Simulation summary

| formula | case | theory | remark | 200 °C forward rate constant, log10(k/s⁻¹) | 300 °C forward rate constant, log10(k/s⁻¹) | 400 °C forward rate constant, log10(k/s⁻¹) | log10 of the reverse rate coefficient in s⁻¹ per surface site at 300 °C, for unit coverages of the reacting species | reactive sticking coefficient at 300 °C (log10) |
|---|---|---|---|---|---|---|---|---|
| elementary step *Al(Me-amd)Cl2 → *Al(Me-amd)Cl + *Cl on RhAl(110) (Al/Rh-terminated) | Me-amd: N,N'-dimethylacetamidinate | harmonic transition-state theory on r2SCAN+rVV10//rev-vdW-DF2 | the same calculation in rev-vdW-DF2 missed its lab check on barriers | 12.8 | 12.9 | 13.0 | 10.3 | 0.0 |